{"compound": "SnCuPdHf", "space_group": "#216", "method": "r²SCAN", "lowest optical phonon at the zone centre (negative if imaginary) [cm⁻¹]": 110.6}
{"compound": "BiMgO₃", "space_group": "#148", "system": "(101̄0)-plane biaxial strain: -2%", "method": "PBEsol", "lowest optical phonon at the zone centre (negative if imaginary) [cm⁻¹]": 96.50}
{"compound": "AgPdIn2Bi2", "space_group": "F222", "method": "r²SCAN", "lowest optical phonon at the zone centre (negative if imaginary) [cm⁻¹]": 38.25}
{"compound": "AlAuS₂", "space_group": "#122", "method": "HSE06", "lowest optical phonon at the zone centre (negative if imaginary) [cm⁻¹]": -36.52}